Simulation summary

Within r2SCAN shifted to the HSE06 gap, InNbF5 [Imma] is found to have a refractive index at 589 nm (along a) of 1.67, a refractive index at 589 nm (along b) of 1.69 and a refractive index at 589 nm (along c) of 1.64.